HfGeSe (space group P4/nmm), (0 0 1) facet, slab: large by r2SCAN -> r2SCAN-calculated adsorption energy E_ads for CO -0.528 eV
BiInO2 (space group R-3m), (01-12) facet by r2SCAN+rVV10 -> work function φ 3.86 eV
BaNpO3 (space group Pm-3m) by PBEsol -> energy to promote an f electron to empty band states (Hubbard-I limit) 5.4 eV
Zr3SnC (space group Cmcm) by r2SCAN+rVV10 -> net spin moment 0.00 μB/atom
Na2Ga2S3 (space group C2/m), (0 2 1) facet by r2SCAN+rVV10 -> surface energy γ 0.59 J m⁻²
Ni7RuO16 (space group P-3m1) by r2SCAN+U+rVV10 (remark: the magnetic order is undecided) -> largest atomic magnetic moment 1.29 μ_B, Js 0.10 T, abs(P(EF)) 100 %, energy advantage of parallel spin alignment over the best alternative arrangement 0.0 meV per magnetic atom
Ag8Hg16In7IrSe32 (space group P1) by r2SCAN+rVV10 -> theoretical density 7.08 g/cc, signed distance to the hull of all other phases (positive above) 68 meV per atom, cohesive energy per atom 2.64 eV atom⁻¹, density of states at the Fermi energy 0.02 per eV per atom
ordered CdTe0.25S0.75 (space group R3m), (11-23) facet by r2SCAN+rVV10 -> surface energy γ 0.56 J m⁻²
colquiriite LiCaAlF6, (10-12) facet by r2SCAN -> surface energy γ 0.70 J m⁻²
KZrS2 (space group R-3m) by r2SCAN+rVV10 -> formation energy -1.78 eV atom⁻¹
Ti6Co5 (space group Cmmm) by r2SCAN -> bulk elastic modulus 141 GPa
Pb27TiSn8Te36 (space group Pmm2) by r2SCAN+rVV10 -> net spin moment 0.03 μB/atom